Cu (111), bare, tricarbonyl(trimethylenemethane)ruthenium adsorbed on a full inhibitor layer of hexafluoroacetylacetone (enol) (bound by Hhfac → C5HO2F6* + ½ H2; 2.7 per nm²), A = 1.48 nm², P = 10 Pa by transition-state theory on r²SCAN+rVV10 (remark: not checked against measurements; with estimated vibrations) -> log10 of the equilibrium fractional coverage by the intact molecule, ignoring reactions (250 °C) -10.0
pristine (100) surface of TiN, tetrakis(dimethylamido)zirconium adsorbed on a full inhibitor layer of bis(dimethylamino)dimethylsilane (bound by SiMe2(NMe2)2 → SiC4H12N* + C2H6N*; 1.1 per nm²), less one molecule per cell,, A = 1.78 nm², P = 10 Pa by transition-state theory on r²SCAN+rVV10 (remark: not checked against measurements; its electronic state is in doubt; with estimated vibrations) -> log10 of the equilibrium fractional coverage by the intact molecule, ignoring reactions (250 °C) 0.0
W (110), bare, tetraisopropoxohafnium adsorbed on a full inhibitor layer of butanethiol (bound by BuSH → C4H9* + S* + ½ H2; 2.7 per nm²), less one molecule per cell,, A = 1.48 nm², P = 10 Pa by transition-state theory on rev-vdW-DF2//r²SCAN+rVV10 (remark: not checked against measurements; with estimated vibrations) -> log10 of the equilibrium fractional coverage by the intact molecule, ignoring reactions (250 °C) -1.5
methylated a-SiO2 (SiOCH model) with 2.8 Si-CH3 and 1.4 OH per nm², Mo(CO)6 adsorbed, A = 1.45 nm², P = 10 Pa by transition-state theory on rev-vdW-DF2//r²SCAN+rVV10 (remark: not checked against measurements; one patch of a glass that a learned potential made; the slab may have a lower form) -> log10 of the equilibrium fractional coverage by the intact molecule, ignoring reactions (250 °C) -9.0
Mo (110), bare, H2 adsorbed on a full inhibitor layer of 3-hexyne (bound by hexyne → C6H9* + ½ H2; 3.3 per nm²), A = 1.54 nm², P = 10 Pa by transition-state theory on optB88-vdW//r²SCAN+rVV10 (remark: r2SCAN+rVV10 missed its lab check on layers' densities and losses; the reference surface relaxed to a lower form) -> log10 of the equilibrium fractional coverage by the intact molecule, ignoring reactions (250 °C) -10.3
amorphous TiO2 with 4.1 OH per 100 Å² of surface, HfCl4 adsorbed on a full inhibitor layer of 3-hexyne (bound by hexyne + H* → C6H11*; 2.7 per nm²), less one molecule per cell,, A = 1.46 nm², P = 10 Pa by transition-state theory on rev-vdW-DF2//r²SCAN+rVV10 (remark: not checked against measurements; one patch of a glass that a learned potential made; with estimated vibrations) -> log10 of the equilibrium fractional coverage by the intact molecule, ignoring reactions (250 °C) 0.0
bare Ru(0001), tricarbonyl(2,3-dimethylbutadiene)ruthenium adsorbed on a full inhibitor layer of 3-hexyne (bound by hexyne → C6H9* + ½ H2; 3.2 per nm²), 1.57 nm² cell, gas at 10 Pa by transition-state theory on optB88-vdW//r²SCAN+rVV10 (remark: not checked against measurements; with estimated vibrations) -> log10 of the equilibrium fractional coverage by the intact molecule, ignoring reactions (250 °C) -9.9
hydroxylated m-ZrO2(-111) with 4.5 bridging OH/nm², tetrakis(dimethylamido)molybdenum adsorbed, A = 1.33 nm², P = 10 Pa by transition-state theory on optB88-vdW//r²SCAN+rVV10 (remark: not checked against measurements; includes a rearrangement of the surface) -> log10 of the equilibrium fractional coverage by the intact molecule, ignoring reactions (250 °C) -6.6
amorphous Al2O3 with 7.2 OH per 100 Å² of surface, tricarbonyl(trimethylenemethane)ruthenium adsorbed on a full inhibitor layer of (dimethylamino)trimethylsilane (bound by SiMe3(NMe2) + H* → SiC3H9* + C2H7N; 2.7 per nm²), A = 1.11 nm², P = 10 Pa by transition-state theory on ωB97M-V//r²SCAN+rVV10 (remark: not checked against measurements; one patch of a glass that a learned potential made; the slab has a lower form; with estimated vibrations) -> log10 of the equilibrium fractional coverage by the intact molecule, ignoring reactions (250 °C) -7.6
amorphous Si3N4 with 4.3 NH2 and 4.3 NH per nm², butylsilane adsorbed, 1.16 nm² cell, gas at 10 Pa by transition-state theory on r²SCAN+rVV10 (remark: not checked against measurements; one patch of a glass that a learned potential made; the slab has a lower form) -> log10 of the equilibrium fractional coverage by the intact molecule, ignoring reactions (250 °C) -7.7
amorphous HfO2 with 6.7 OH per 100 Å² of surface, H2 adsorbed on a full inhibitor layer of 3-hexyne (bound by hexyne + H* → C6H11*; 2.5 per nm²), A = 1.19 nm², P = 10 Pa by transition-state theory on optB88-vdW//r²SCAN+rVV10 (remark: r2SCAN+rVV10 missed its lab check on layers' densities and losses; one patch of a glass that a learned potential made) -> log10 of the equilibrium fractional coverage by the intact molecule, ignoring reactions (250 °C) -8.4
amorphous Ta2O5 with 4.7 OH nm⁻² after the reaction O-H* + MoO2Cl2 → O-MoO2Cl* + HCl, H2 adsorbed, A = 1.27 nm², P = 10 Pa by transition-state theory on ωB97M-V//r²SCAN+rVV10 (remark: not checked against measurements; one patch of a glass that a learned potential made; the precursor's own reaction is doubtful; the reference surface relaxed to a lower form; the slab has a lower form) -> log10 of the equilibrium fractional coverage by the intact molecule, ignoring reactions (250 °C) -7.8
amorphous MoO3 slab with a surface OH density of 4.1 per nm², modeling the native oxide on molybdenum, HfCl4 adsorbed on a full inhibitor layer of butanethiol (bound by BuSH + OH* → C4H9S* + H2O; 4.1 per nm²), less one molecule per cell,, A = 1.46 nm², P = 10 Pa by transition-state theory on HSE06-D3(BJ)//r²SCAN+rVV10 (remark: not checked against measurements; one patch of a glass that a learned potential made; with estimated vibrations) -> log10 of the equilibrium fractional coverage by the intact molecule, ignoring reactions (250 °C) -1.1